Eu2Mg(BO3)2 (C2/m) | r²SCAN | mean Bader basin volume V$_{Bader}$ of Eu: 17.1 Å^3 | mean Bader basin volume V$_{Bader}$ of Mg: 4.6 Å^3 | mean Bader basin volume V$_{Bader}$ of B: 1.5 Å^3 | mean Bader basin volume V$_{Bader}$ of O: 13.7 Å^3
strontium yttrium silver selenide (Sr$_{2}$YAgSe$_{4}$) (P2/m) | r2SCAN+rVV10 | mean Bader basin volume V$_{Bader}$ of Ag: 20.9 Å^3 | mean Bader basin volume V$_{Bader}$ of Sr: 18.9 Å^3 | mean Bader basin volume V$_{Bader}$ of Y: 15.5 Å^3 | mean Bader basin volume V$_{Bader}$ of Se: 35.2 Å^3
NaSn$_{2}$IBr$_{4}$ (C2/m) | r2SCAN+rVV10 | mean Bader basin volume V$_{Bader}$ of Na: 9.4 Å^3 | mean Bader basin volume V$_{Bader}$ of Sn: 23.6 Å^3 | mean Bader basin volume V$_{Bader}$ of I: 43.2 Å^3 | mean Bader basin volume V$_{Bader}$ of Br: 35.6 Å^3
C$_{12}$H$_{17}$N$_{3}$O$_{3}$ (P$\bar{1}$) | r2SCAN+rVV10 | mean Bader basin volume V$_{Bader}$ of C: 8.8 Å^3 | mean Bader basin volume V$_{Bader}$ of H: 6.0 Å^3 | mean Bader basin volume V$_{Bader}$ of O: 16.3 Å^3 | mean Bader basin volume V$_{Bader}$ of N: 11.1 Å^3
C$_{17}$H$_{15}$BrO$_{3}$S (P$\bar{1}$) | r2SCAN+rVV10 | mean Bader basin volume V$_{Bader}$ of C: 10.2 Å^3 | mean Bader basin volume V$_{Bader}$ of H: 6.5 Å^3 | mean Bader basin volume V$_{Bader}$ of O: 16.8 Å^3 | mean Bader basin volume V$_{Bader}$ of S: 6.8 Å^3 | mean Bader basin volume V$_{Bader}$ of Br: 35.6 Å^3
lanthanum gallium germanide (La$_{2}$Ga$_{3}$Ge$_{2}$) (C2/m) | r²SCAN | mean Bader basin volume V$_{Bader}$ of La: 23.5 Å^3 | mean Bader basin volume V$_{Bader}$ of Ga: 20.2 Å^3 | mean Bader basin volume V$_{Bader}$ of Ge: 26.6 Å^3
Y3SnTe2 (Immm) | r2SCAN+rVV10 | mean Bader basin volume V$_{Bader}$ of Y: 17.2 Å^3 | mean Bader basin volume V$_{Bader}$ of Sn: 42.6 Å^3 | mean Bader basin volume V$_{Bader}$ of Te: 41.2 Å^3
intermetallic Zr$_{13}$Fe$_{2}$ (P$\bar{1}$) | r²SCAN | mean Bader basin volume V$_{Bader}$ of Zr: 21.5 Å^3 | mean Bader basin volume V$_{Bader}$ of Fe: 22.1 Å^3
intermetallic WMnPd$_{6}$ (P4/mmm) | r²SCAN | mean Bader basin volume V$_{Bader}$ of W: 13.8 Å^3 | mean Bader basin volume V$_{Bader}$ of Mn: 11.3 Å^3 | mean Bader basin volume V$_{Bader}$ of Pd: 15.7 Å^3
YRu3Si7 (R-3c) | r²SCAN | mean Bader basin volume V$_{Bader}$ of Y: 13.8 Å^3 | mean Bader basin volume V$_{Bader}$ of Ru: 18.7 Å^3 | mean Bader basin volume V$_{Bader}$ of Si: 13.7 Å^3
Ca3Pa2PuP6 (C2/m) | r²SCAN | mean Bader basin volume V$_{Bader}$ of Ca: 13.9 Å^3 | mean Bader basin volume V$_{Bader}$ of Pa: 20.5 Å^3 | mean Bader basin volume V$_{Bader}$ of Pu: 21.1 Å^3 | mean Bader basin volume V$_{Bader}$ of P: 30.7 Å^3
Eu3Ga2 (C2/c) | r²SCAN | mean Bader basin volume V$_{Bader}$ of Eu: 24.7 Å^3 | mean Bader basin volume V$_{Bader}$ of Ga: 34.1 Å^3
scandium titanium nitride (Sc$_{5}$TiN$_{6}$) (C2/m) | r²SCAN | mean Bader basin volume V$_{Bader}$ of Sc: 8.6 Å^3 | mean Bader basin volume V$_{Bader}$ of Ti: 7.9 Å^3 | mean Bader basin volume V$_{Bader}$ of N: 13.5 Å^3
zirconium osmium silicide (ZrOsSi) (Pnma) | r²SCAN | mean Bader basin volume V$_{Bader}$ of Zr: 13.1 Å^3 | mean Bader basin volume V$_{Bader}$ of Os: 22.0 Å^3 | mean Bader basin volume V$_{Bader}$ of Si: 13.5 Å^3
zinc ruthenium tantalum oxide (ZnRuTaO$_{6}$) (P4$_{2}$nm) | r²SCAN | mean Bader basin volume V$_{Bader}$ of Zn: 8.6 Å^3 | mean Bader basin volume V$_{Bader}$ of Ru: 9.7 Å^3 | mean Bader basin volume V$_{Bader}$ of Ta: 9.0 Å^3 | mean Bader basin volume V$_{Bader}$ of O: 12.1 Å^3
intermetallic HfCo$_{3}$Al$_{2}$ (P$\bar{3}$m1) | r²SCAN | mean Bader basin volume V$_{Bader}$ of Hf: 12.4 Å^3 | mean Bader basin volume V$_{Bader}$ of Co: 17.2 Å^3 | mean Bader basin volume V$_{Bader}$ of Al: 6.8 Å^3
intermetallic PtAuAl$_{2}$ (P4mm) | r²SCAN | mean Bader basin volume V$_{Bader}$ of Pt: 26.0 Å^3 | mean Bader basin volume V$_{Bader}$ of Au: 25.1 Å^3 | mean Bader basin volume V$_{Bader}$ of Al: 6.0 Å^3
Ba2Ir3AgSn4 (P-4m2) | r²SCAN | mean Bader basin volume V$_{Bader}$ of Ba: 25.2 Å^3 | mean Bader basin volume V$_{Bader}$ of Ir: 27.4 Å^3 | mean Bader basin volume V$_{Bader}$ of Ag: 21.4 Å^3 | mean Bader basin volume V$_{Bader}$ of Sn: 21.7 Å^3
intermetallic Mg$_{2}$In$_{5}$Ga (Cmcm) | r²SCAN | mean Bader basin volume V$_{Bader}$ of Mg: 8.2 Å^3 | mean Bader basin volume V$_{Bader}$ of In: 28.8 Å^3 | mean Bader basin volume V$_{Bader}$ of Ga: 29.4 Å^3
cesium platinum uranium oxide (Cs$_{2}$PtU$_{3}$O$_{12}$) (R$\bar{3}$m) | r²SCAN | mean Bader basin volume V$_{Bader}$ of Cs: 40.1 Å^3 | mean Bader basin volume V$_{Bader}$ of Pt: 12.2 Å^3 | mean Bader basin volume V$_{Bader}$ of U: 14.3 Å^3 | mean Bader basin volume V$_{Bader}$ of O: 15.7 Å^3
intermetallic Ti$_{5}$TaNb$_{6}$ (Cmmm) | r²SCAN | mean Bader basin volume V$_{Bader}$ of Ti: 12.6 Å^3 | mean Bader basin volume V$_{Bader}$ of Ta: 20.6 Å^3 | mean Bader basin volume V$_{Bader}$ of Nb: 21.6 Å^3
PbP$_{6}$N$_{12}$H$_{4}$ (Fmm2) | r²SCAN | mean Bader basin volume V$_{Bader}$ of Pb: 22.1 Å^3 | mean Bader basin volume V$_{Bader}$ of P: 3.4 Å^3 | mean Bader basin volume V$_{Bader}$ of N: 16.1 Å^3 | mean Bader basin volume V$_{Bader}$ of H: 3.1 Å^3
intermetallic BaCu$_{5}$In (I$\bar{4}$m2) | r²SCAN | mean Bader basin volume V$_{Bader}$ of Ba: 22.5 Å^3 | mean Bader basin volume V$_{Bader}$ of Cu: 15.8 Å^3 | mean Bader basin volume V$_{Bader}$ of In: 19.4 Å^3
lanthanum cobalt germanide (LaCo$_{2}$Ge$_{2}$) (P4/nmm) | r²SCAN | mean Bader basin volume V$_{Bader}$ of La: 20.3 Å^3 | mean Bader basin volume V$_{Bader}$ of Co: 14.5 Å^3 | mean Bader basin volume V$_{Bader}$ of Ge: 18.1 Å^3